[rMS-RPBEl] MoHfGe (#62), (100) slab, 13.9 Å thin film: work function = 3.03 eV
[DFT-PBEsol] Al3PtRhRu (#38): density of states within about 0.4 eV of the Fermi level = 0.231 states/eV per atom
[HISS] Sr2SbSnP (#11), (010) slab, 17.6 Å thin film: ionization potential = 4.15 eV
[DFT-HSE06] CuWTi2 (#123), neutral V(Ti) defect, supercell of 32 atoms: density of states within about 0.4 eV of the Fermi level = 0.765 states/eV per atom
[DFT-HSE06] TiTa3V8 (P3m1), neutral V-on-Ta antisite (next to 3 Ta, 1 Ti and 12 V), 36-atom cell: density of states within about 0.4 eV of the Fermi level = 0.994 states/eV per atom
[rev-vdW-DF2] VMo2 (I4/mmm), (001) surface, 4.6 Å film (remark: doubtful: it includes the strain energy of another functional's geometry): surface energy = 3.72 J/m²
[PET-OMat-S (machine-learned potential)] Sn3Ge3S4Te2 (Cm): bulk modulus = 24 GPa
[r2SCAN+D3(BJ)-ATM] Sc6TeO12 (#148): formation energy = -3.38 eV per atom
[TASK] Sb6Se4Te5 (C2/m), sheet, 2 layers: electron affinity = 4.11 eV
[v2-sregTM] Cu2Al3 (P-3m1), Ir substituting for Cu, 1 in 12: density of states within about 0.4 eV of the Fermi level = 0.261 states/eV per atom
[DFT-PBEsol] AlInN2 (#33), (010) slab, 13.3 Å thin film: surface energy = 1.88 J/m²
[HSEsol] ZnBeS2, (010) thin film, ~7 Å thick ({110} of the parent cubic lattice), outermost S replaced by Se: ionization potential = 6.66 eV
[rVV10] Bi2Te3-type In2Te3, Si(Te) defect (6-fold site), sublattice concentration 1/21: density of states within about 0.4 eV of the Fermi level = 0.519 states/eV per atom
[PET-OMat-S (machine-learned potential)] SiTe2 (C2/c), neutral Si interstitial, 36-atom cell, Te-rich (remark: doubtful: it includes the strain energy of another functional's geometry): formation energy = 1.41 eV
[DFT (LDA)] Ir2NiO6 (P42/mnm) (remark: doubtful: it includes the strain energy of another functional's geometry): formation energy = -1.21 eV per atom
[rev-vdW-DF2] TaTiC2 (#166): density of states within about 0.4 eV of the Fermi level = 0.282 states/eV per atom
[r2SCAN+rVV10] HFeO2 (#1), neutral V(O) defect (site 3 of 4), supercell of 32 atoms: mean outward shift of the defect site's first shell of neighbours = -1.146 Å, largest shift of a host atom = 1.165 Å
[DFT-PBEsol] Li4NCl (#12), Mn(Li) defect (6-fold site), 1 in every 16, with -1.5% equibiaxial strain parallel to (10-10) in the ordered crystal's frame: lattice constant a = 6.323 Å, lattice constant b = 3.558 Å, lattice constant c = 6.775 Å, mean distance from the doped site to its 6 nearest neighbours = 2.149 Å, change in volume per atom = 0.336 %
[DFT-PBEsol] Al2PdZr2 (#127), (100) slab, 12.9 Å thin film: surface energy = 2.01 J/m²
[DFT-PBEsol] CaPd6As4 (P-6m2), neutral As vacancy (6-fold site), 33-atom cell, from the pure elements: formation energy = 1.38 eV
[GFN1-xTB (tight binding)] Mo3S2Se4 (#8) (remark: doubtful: it relaxed to a cell whose proportions differ from the given one's by over 8%): hole mass (harmonic mean over directions) = 1.218 m_e
[DFT-r2SCAN] Ta2RuSi2 (C2/m), As substituting for Si, 1 in 12: lattice constant a = 8.575 Å, lattice constant b = 8.581 Å, lattice constant c = 4.081 Å, mean distance from the doped site to its 9 nearest neighbours = 2.620 Å, change in volume per atom = 0.502 %
[DFT-r2SCAN] SiP (#160), nanosheet, 4 layers thick: ionization potential = 5.44 eV
[DFT-PBEsol] GaBaSbF (#129): lowest optical phonon at the zone centre (negative if imaginary) = 56.22 cm⁻¹
[HSE12s] Zn4Pd2Ba3 (#12), Mg(Zn) defect (next to 1 Pd and 2 Zn), sublattice concentration 1/12: density of states within about 0.4 eV of the Fermi level = 0.560 states/eV per atom
[HISS] Al5Se8 (#216), (001) slab, 10.4 Å thin film: density of states within about 0.2 eV of the Fermi level = 0.179 states/eV per atom
[optB88-vdW] Ni6BSi2 (P31m), Ge substituting for Si, 1 in 6 (remark: doubtful: it includes the strain energy of another functional's geometry): substitution energy = 0.63 eV
[OFR2] IrCr3V4 (#123), Hf(V) defect, sublattice concentration 1/16: density of states within about 0.4 eV of the Fermi level = 0.633 states/eV per atom
[DFT-HSE06] NiSc7Br12 (#148), neutral V(Sc) defect (next to 6 Br), supercell of 40 atoms: calculated widest gap near the Fermi level = 0.581 eV, calculated gap between filled and empty levels = 0.000 eV, net spin moment of the cell = 1 μB, largest spin moment on one atom = 0.079 μB
[DFT-HSE06] Cu3Au-type InPt3, (111) slab, 6.9 Å thin film: work function = 5.00 eV
[DFT-PBEsol] Au5Cu (#10): density of states within about 0.4 eV of the Fermi level = 0.299 states/eV per atom
[DFT-r2SCAN] Hg3MgTe4 (#160), (11-20) slab, 9.2 Å thin film: mean distance to the nearest neighbour = 2.762 Å, distance between the film's outermost nuclei = 7.594 Å, shortest distance between two atoms = 2.752 Å